{"formula": "Ca2PtZn4Ge3", "sg": "P-4m2, tetragonal", "xc": "r2SCAN", "total DOS at the Fermi energy calculated with SOC [per eV per atom]": 0.28}